Simulation summary

Formula	Case	Method	Remark	Result
amorphous gallium zinc oxide with an atomic Ga:Zn ratio of 2:1	O vacancy (charge +1; the missing O was bonded to 2 Ga and 1 Zn; nearest metals Ga at 1.7 Å, Zn at 2.3 Å, Ga at 3.1 Å, Ga at 3.3 Å and Ga at 3.4 Å)	HSE06 on r2SCAN geometries	not checked against measurements; a learned potential made the glass; it may ionize in a larger cell; this form is never the stable one in HSE06	In, Ga and H hyperfine-induced ESR width (SD of the full spectrum about its centre) 123.2 mT; square root of the second central moment of the full EPR spectrum due to In, Ga and H hyperfine interactions without the nucleus contributing most 3.7 mT; spin delocalization (participation ratio, fraction of the ~170-atom cell) 0.023
amorphous InGaZnO4	O vacancy holding one H (charge 0; as H on metal; the missing O was bonded to 3 In and 1 Zn; nearest metals Zn at 1.8 Å, In at 2.2 Å, In at 2.4 Å, In at 2.6 Å and Zn at 3.0 Å)	LAK on r2SCAN geometries	not checked against measurements; a learned potential made the glass; it may ionize in a larger cell; this form is never the stable one in HSE06	In, Ga and H hyperfine-induced ESR width (SD of the full spectrum about its centre) 111.5 mT; square root of the second central moment of the full EPR spectrum due to In, Ga and H hyperfine interactions without the nucleus contributing most 20.8 mT; spin delocalization (participation ratio, fraction of the ~170-atom cell) 0.032
amorphous InGaZnO_x (In/Ga/Zn molar ratio 2/3/1)	O vacancy with one H 3.4 Å away (charge 0; as H on metal; the missing O was bonded to 2 In and 2 Ga; the metals nearest to the vacant site are In at 2.2 Å, In at 2.3 Å, Zn at 2.4 Å, In at 2.7 Å and Ga at 3.2 Å)	HSE06 on r2SCAN geometries	not checked against measurements; a learned potential made the glass; this form is never the stable one in HSE06	In, Ga and H hyperfine-induced ESR width (SD of the full spectrum about its centre) 319.3 mT; square root of the second central moment of the full EPR spectrum due to In, Ga and H hyperfine interactions without the nucleus contributing most 157.5 mT; spin delocalization (participation ratio, fraction of the ~170-atom cell) 0.053
amorphous gallium zinc oxide with an atomic Ga:Zn ratio of 1:2	O vacancy with one H 2.1 Å away (charge 0; as H on metal; the missing O was bonded to 1 Ga and 3 Zn; the metals nearest to the vacant site are Ga at 1.7 Å, Zn at 2.1 Å, Zn at 2.4 Å, Zn at 2.4 Å and Zn at 3.3 Å)	DFT (r2SCAN)	not checked against measurements; a learned potential made the glass; it may ionize in a larger cell; this form is never the stable one in HSE06	In, Ga and H hyperfine-induced ESR width (SD of the full spectrum about its centre) 111.9 mT; square root of the second central moment of the full EPR spectrum due to In, Ga and H hyperfine interactions without the nucleus contributing most 5.4 mT; spin delocalization (participation ratio, fraction of the ~160-atom cell) 0.038